First-principles data

According to DFT-r2SCAN, an O atom (bonded to 2 In and 1 Ga; 3.41 Å from the defect) at an O vacancy (charge +2; the missing O was bonded to 2 In and 1 Ga; nearest metals In at 2.2 Å, Ga at 2.9 Å, Zn at 3.2 Å, In at 3.4 Å and Ga at 3.8 Å) in a-In–Ga–Zn–O with cation ratio In:Ga:Zn = 2:1:1 (remark: not checked against measurements; a learned potential made the glass; without the cell's charged background, about 0.2 eV higher per unit of positive charge; with the core hole its sign may differ) has an initial-state O 1s binding-energy shift (relative to its element's mean in the defect-free film) of -0.17 eV and an initial-state O 1s binding-energy shift (relative to the same atom without the defect) of -0.26 eV.

According to DFT-r2SCAN, an O atom (bonded to 1 Ga and 3 Zn; to 1 Ga and 2 Zn without the defect; 3.77 Å from the defect) at interstitial H (charge +1; as a hydroxyl; nearest metals Ga at 2.4 Å, Zn at 2.5 Å, In at 2.9 Å, Zn at 2.9 Å and Zn at 3.0 Å) in amorphous InGaZnO4 of low density (5.24 g/cm³) (remark: not checked against measurements; a learned potential made the glass; includes a lasting rearrangement of the glass; without the cell's charged background, about 0.2 eV higher per unit of positive charge; with the core hole its sign may differ) has an initial-state O 1s binding-energy shift (relative to its element's mean in the defect-free film) of 0.07 eV and an initial-state O 1s binding-energy shift (relative to the same atom without the defect) of 0.20 eV.

According to DFT-r2SCAN, an O atom (bonded to 1 In and 2 Ga; 3.51 Å from the defect) at an O vacancy holding one H (charge +1; as H on metal; the missing O was bonded to 1 In, 1 Ga and 1 Zn; nearest metals Ga at 1.7 Å, Zn at 1.9 Å, In at 2.9 Å, Zn at 3.5 Å and Ga at 3.5 Å) in amorphous In-Ga-Zn oxide (In:Ga:Zn = 1:2:1) (remark: not checked against measurements; a learned potential made the glass; includes a lasting rearrangement of the glass; without the cell's charged background, about 0.2 eV higher per unit of positive charge; with the core hole its sign may differ) has an initial-state O 1s binding-energy shift (relative to its element's mean in the defect-free film) of -0.03 eV and an initial-state O 1s binding-energy shift (relative to the same atom without the defect) of -0.10 eV.

According to DFT-r2SCAN, an O atom (bonded to 3 In and 1 Zn; 2.67 Å from the defect) at interstitial H (charge -1; as H on metal; nearest metals In at 1.7 Å, In at 2.1 Å, Zn at 2.9 Å, Ga at 3.0 Å and In at 3.1 Å) in a-In–Ga–Zn–O with cation ratio In:Ga:Zn = 4:2:3 (remark: not checked against measurements; a learned potential made the glass; usually not the lowest form at this charge; without the cell's charged background, about 0.2 eV higher per unit of positive charge; with the core hole its sign may differ) has an initial-state O 1s binding-energy shift (relative to its element's mean in the defect-free film) of -0.37 eV and an initial-state O 1s binding-energy shift (relative to the same atom without the defect) of -0.04 eV.

At the DFT-r2SCAN level, an O atom (neighbours In at 2.04 Å (which has 5 O), In at 2.09 Å (6 O), In at 2.20 Å (6 O); 2.33 Å from the defect) at interstitial H (charge -1; as H on metal; nearest metals In at 1.8 Å, In at 2.3 Å, In at 2.5 Å, In at 2.5 Å and In at 3.2 Å) in In2O3 in the amorphous state (remark: not checked against measurements; a learned potential made the glass; usually not the lowest form at this charge; without the cell's charged background, about 0.2 eV higher per unit of positive charge; with the core hole its sign may differ) shows an initial-state O 1s binding-energy shift (relative to its element's mean in the defect-free film) of -0.53 eV and an initial-state O 1s binding-energy shift (relative to the same atom without the defect) of -0.60 eV.

According to DFT-r2SCAN, an O atom (bonded to 2 Ga and 1 Zn; 3.19 Å from the defect) at interstitial H (charge -1; as a hydroxyl; nearest metals Ga at 2.5 Å, In at 2.7 Å, Ga at 2.8 Å, In at 3.0 Å and Zn at 3.1 Å) in a-In–Ga–Zn–O with cation ratio In:Ga:Zn = 1:1:2 (remark: not checked against measurements; a learned potential made the glass; the structure isn't a minimum in HSE06; metals trap two of the electrons, and in HSE06 such forms are almost never as stable as charge +1; includes a lasting rearrangement of the glass; without the cell's charged background, about 0.2 eV higher per unit of positive charge; with the core hole its sign may differ) has an initial-state O 1s binding-energy shift (relative to its element's mean in the defect-free film) of 0.17 eV and an initial-state O 1s binding-energy shift (relative to the same atom without the defect) of -0.03 eV.

According to DFT-r2SCAN, an O atom (bonded to 1 In and 3 Ga; 3.05 Å from the defect) at an O vacancy holding two H (charge +2; as one H on metal and a hydroxyl; the missing O was bonded to 1 In and 2 Ga; nearest metals Ga at 1.8 Å, In at 2.1 Å, Ga at 2.2 Å, In at 3.3 Å and Ga at 3.6 Å) in amorphous In-Ga oxide (In:Ga = 1:2) (remark: not checked against measurements; a learned potential made the glass; the structure isn't a minimum in HSE06; without the cell's charged background, about 0.2 eV higher per unit of positive charge; with the core hole its sign may differ) has an initial-state O 1s binding-energy shift (relative to its element's mean in the defect-free film) of 0.29 eV and an initial-state O 1s binding-energy shift (relative to the same atom without the defect) of 0.27 eV.

According to DFT-r2SCAN, an O atom (bonded to 3 Ga; 3.41 Å from the defect) at interstitial H (charge -1; as H on metal; nearest metals Ga at 1.5 Å, Ga at 2.8 Å, Ga at 3.1 Å, Ga at 3.3 Å and In at 3.4 Å) in amorphous indium-gallium oxide (1:5 In:Ga) (remark: not checked against measurements; a learned potential made the glass; usually not the lowest form at this charge; without the cell's charged background, about 0.2 eV higher per unit of positive charge; with the core hole its sign may differ) has an initial-state O 1s binding-energy shift (relative to its element's mean in the defect-free film) of -0.25 eV and an initial-state O 1s binding-energy shift (relative to the same atom without the defect) of 0.02 eV.

At the DFT-r2SCAN level, an O atom (bonded to 3 In and 1 Zn; 2.91 Å from the defect) at interstitial H (charge -1; as H on metal; nearest metals In at 1.8 Å, In at 2.1 Å, Ga at 2.9 Å, In at 3.6 Å and In at 3.7 Å) in a-In–Ga–Zn–O with cation ratio In:Ga:Zn = 10:1:1 (remark: not checked against measurements; a learned potential made the glass; usually not the lowest form at this charge; without the cell's charged background, about 0.2 eV higher per unit of positive charge; with the core hole its sign may differ) shows an initial-state O 1s binding-energy shift (relative to its element's mean in the defect-free film) of 0.26 eV and an initial-state O 1s binding-energy shift (relative to the same atom without the defect) of -0.10 eV.

According to DFT-r2SCAN, an O atom (bonded to 2 In and 2 Zn; 3.59 Å from the defect) at interstitial H (charge +1; as a hydroxyl; nearest metals Zn at 2.4 Å, Zn at 2.6 Å, In at 2.7 Å, In at 2.9 Å and Zn at 3.0 Å) in a-In–Ga–Zn–O with cation ratio In:Ga:Zn = 5:1:6 (remark: not checked against measurements; a learned potential made the glass; without the cell's charged background, about 0.2 eV higher per unit of positive charge; with the core hole its sign may differ) has an initial-state O 1s binding-energy shift (relative to its element's mean in the defect-free film) of -0.14 eV and an initial-state O 1s binding-energy shift (relative to the same atom without the defect) of 0.10 eV.

According to DFT-r2SCAN, an O atom (bonded to 3 Ga; 3.86 Å from the defect) at interstitial H (charge -1; as H on metal; nearest metals Zn at 1.7 Å, Ga at 1.7 Å, Zn at 3.1 Å, Ga at 3.2 Å and Zn at 3.2 Å) in amorphous Ga-Zn oxide (Ga:Zn = 5:1) (remark: not checked against measurements; a learned potential made the glass; usually not the lowest form at this charge; includes a lasting rearrangement of the glass; without the cell's charged background, about 0.2 eV higher per unit of positive charge; with the core hole its sign may differ) has an initial-state O 1s binding-energy shift (relative to its element's mean in the defect-free film) of -0.49 eV and an initial-state O 1s binding-energy shift (relative to the same atom without the defect) of -0.14 eV.

According to DFT-r2SCAN, an O atom (bonded to 3 In and 1 Zn; 3.20 Å from the defect) at interstitial H (charge +1; as a hydroxyl; nearest metals In at 2.6 Å, In at 2.7 Å, Zn at 2.7 Å, Zn at 2.8 Å and Zn at 3.0 Å) in a-In–Ga–Zn–O with cation ratio In:Ga:Zn = 2:1:2 (remark: not checked against measurements; a learned potential made the glass; without the cell's charged background, about 0.2 eV higher per unit of positive charge; with the core hole its sign may differ) has an initial-state O 1s binding-energy shift (relative to its element's mean in the defect-free film) of 0.21 eV and an initial-state O 1s binding-energy shift (relative to the same atom without the defect) of 0.10 eV.

According to DFT-r2SCAN, an O atom (bonded to 2 In and 2 Ga; 3.96 Å from the defect) at interstitial H (charge -1; as H on metal; nearest metals Ga at 1.7 Å, Zn at 1.8 Å, Zn at 2.7 Å, Ga at 3.0 Å and Ga at 3.1 Å) in a-In–Ga–Zn–O with cation ratio In:Ga:Zn = 2:2:1 (remark: not checked against measurements; a learned potential made the glass; usually not the lowest form at this charge; without the cell's charged background, about 0.2 eV higher per unit of positive charge; with the core hole its sign may differ) has an initial-state O 1s binding-energy shift (relative to its element's mean in the defect-free film) of -0.26 eV and an initial-state O 1s binding-energy shift (relative to the same atom without the defect) of -0.03 eV.

According to DFT-r2SCAN, an O atom (bonded to 4 Zn; 2.51 Å from the defect) at an O vacancy holding two H (charge 0; as two H on metals; the missing O was bonded to 1 Ga and 3 Zn; nearest metals Ga at 1.9 Å, Zn at 2.0 Å, Zn at 2.0 Å, Zn at 2.3 Å and Ga at 3.4 Å) in a-In–Ga–Zn–O with cation ratio In:Ga:Zn = 1:3:6 (remark: not checked against measurements; a learned potential made the glass; with the core hole its sign may differ) has an initial-state O 1s binding-energy shift (relative to its element's mean in the defect-free film) of -0.06 eV and an initial-state O 1s binding-energy shift (relative to the same atom without the defect) of 0.15 eV.